Calculated properties

Task: estimate the HSE06 hybrid DFT result for H-adatom-decorated Mn_W in isolated 1L 2H-WS₂ (remark: a hybrid suits the metal reservoir poorly; not checked against measurements).
Answer: formation energy when neutral (from α-Mn, H2 gas and bcc W) 2.89 eV